First-principles data

## monoclinic BaYCuTe3 (space group P21/m)
r2SCAN+rVV10 results
electrons per atom (filled shells, Ba 5p): 6.0
band centre from the valence band top (filled shells, Ba 5p): -13.76 eV
electrons per atom (filled shells, Y 4d): 1.9
electrons per atom (filled shells, Cu 3d): 9.9
band centre from the valence band top (filled shells, Cu 3d): -2.16 eV
electrons per atom (filled shells, Te 5s): 1.8

## trigonal La2Rh3PdIn2 (space group P3m1)
r²SCAN results
electrons per atom (filled shells, La 5d): 2.0
band centre from the Fermi level (filled shells, La 5d): -2.36 eV
electrons per atom (filled shells, La 4f): 0.2
band centre from the Fermi level (filled shells, La 4f): -1.75 eV
electrons per atom (filled shells, Rh 4d): 8.4
band centre from the Fermi level (filled shells, Rh 4d): -1.92 eV

## orthorhombic La2Ag2Au3 (space group Cmcm)
r²SCAN results
electrons per atom (filled shells, Au 5d): 9.6
band centre from the Fermi level (filled shells, Au 5d): -4.82 eV

## monoclinic RbRhPuS3 (space group P21/m)
r2SCAN+rVV10 results
electrons per atom (filled shells, Rb 4p): 6.0
band centre from the Fermi level (filled shells, Rb 4p): -11.32 eV
electrons per atom (filled shells, Rh 4d): 8.1
band centre from the Fermi level (filled shells, Rh 4d): -2.86 eV
electrons per atom (filled shells, Pu 6d): 2.3
electrons per atom (filled shells, Pu 5f): 5.2